Computed values

According to r2SCAN, Pt₈Ir₄AlTaTi₂ (Fmm2) (fixed Ti₂TaAlIr₄Co₈ cell) has an average DOS within approximately ±0.4 eV of the Fermi level of 0.373 states/eV per atom.

At the rev-vdW-DF2 level, Lu2CCl2 (R-3m) (+2% uniaxial strain along [1-100]) shows an elastic strain energy of 3.439 meV per atom and a tension-positive uniaxial stress of 2.823 GPa.

According to r2SCAN, ordered In₀.₇₅Ga₀.₂₅Te₀.₇₅Se₀.₂₅ (Cm) (+0.75% uniaxial strain parallel to [010]) has a cell volume per atom of 28 Å^3/atom.

According to r2SCAN+D3(BJ), Bi₈Te₃ (R3̄m) (-1% uniaxial strain parallel to [0001]) has a computed VBM–CBM gap of 0.0 eV.

At the r2SCAN level, MgHg2S3 (Cm) (Cm order) shows an orientationally averaged effective hole mass (harmonic average) of 0.287 m0 and a relative energy vs. Cc ordering of 2.137 meV per atom.

At the PET-OMat-S (machine-learned potential) level, Ru₄MoGe₃ (I4/mmm) shows a formation enthalpy of -0.1 eV/atom.

At the PBEsol level, AgPS₃ (Immm) (remark: doubtful: it relaxed to a cell whose proportions differ from the given one's by over 8%) shows a formation enthalpy of 0.0 eV/atom.

According to MACE-MPA-0 (machine-learned potential), NiRu₂Si₂ (P3m1) (remark: without LO-TO splitting) has a top zone-centre optical mode of 380 cm-1.

At the r2SCAN level, PbZnTe2 (I-42d) shows a computed minimum direct band gap of 1.425 eV.

According to PET-OMAD-S (machine-learned potential), Al3N2P (Cmc21) has an isotropic shear modulus μ (Hill approximation) of 90.72 GPa, a VRH Young's modulus of 226.1 GPa, a Poisson's ratio (Hill) of 0.246, a HV (empirical estimate) of 13.70 GPa, a polycrystalline P-wave velocity of 9.509 km/s and a polycrystalline shear wave velocity of 5.519 km/s.

According to r2SCAN, In3Ga2P2As3 (R3m) has a cell volume per atom of 25 Å^3/atom.

At the WC level, Cu₈Ag (P3̄1m) (remark: doubtful: the k-mesh, or the interpolation on it, may be too coarse) shows an average DOS within approximately ±0.2 eV of the Fermi level of 0.269 states/eV per atom.

According to rev-vdW-DF2, ordered NbMo₀.₅W₀.₅Se₄ (Pm) ((001) in-plane biaxial strain of +2%, no out-of-plane cell relaxation) has a power reflection coefficient at 589 nm of 40.94 %, an optical constant n at 589 nm of 4.383, a 589 nm extinction coefficient of 0.843, an optical constant n at 193 nm of 1.322 and a 193 nm extinction coefficient of 2.104.

According to PBEsol, AgBaNaGeS₄ (I4̄) (fixed NaBaAgSnS₄ cell) has a C13 of 21.96 GPa, a C33 of 44.69 GPa, a C44 of 15.16 GPa, a Poisson's ratio (Hill) of 0.308, a polycrystalline P-wave velocity of 3.678 km/s and a polycrystalline shear wave velocity of 1.936 km/s.

At the rVV10 level, C₂₄H₁₆S₂ (P2₁/c) (pressurized to 1 GPa) shows an orientationally averaged effective hole mass (harmonic average) of 1.979 m0.

At the PET-OMAD-S (machine-learned potential) level, GaIn₈Si (P1) shows a formation enthalpy of 0.1 eV/atom.